DFT results

1. MoPd4 (I4/m), neutral Mo vacancy (V_Mo), supercell size: 30 atoms: HSE density of states within about 0.4 eV of the Fermi level 0.612 states/eV per atom